Simulation summary

Within r2SCAN + harmonic transition-state theory, F interstitial migration in columbium in Im-3m (under 1 bar each of HF and H2, as if the solution stayed dilute and no compound formed) (remark: not checked against measurements) is found to have a log₁₀[Φ/(atoms m⁻¹ s⁻¹)] at 100 °C of 4.1, a log₁₀[Φ/(atoms m⁻¹ s⁻¹)] at 400 °C of 10.1 and a log₁₀[Φ/(atoms m⁻¹ s⁻¹)] at 800 °C of 13.0.
I migration by the interstitial mechanism in Ni2Al3 in P-3m1 (at rest I takes a site of Al and pushes that atom out, in the fastest direction, along [001], under 1 bar each of HI and H2, as if the solution stayed dilute and no compound formed) was studied in r2SCAN + harmonic transition-state theory (remark: not checked against measurements; the lowest interstitial has a host atom off its site, which may take a high barrier to reach; in the undisturbed crystal it would dissolve less, bind to vacancies much more strongly and perhaps move faster; one saddle of the network is mostly a move of host atoms, with an assumed prefactor; reaching this path from the most stable site may cost more), where its log₁₀[Φ/(atoms m⁻¹ s⁻¹)] at 100 °C equals -65.0, its log₁₀[Φ/(atoms m⁻¹ s⁻¹)] at 400 °C equals -28.6 and its log₁₀[Φ/(atoms m⁻¹ s⁻¹)] at 800 °C equals -11.6.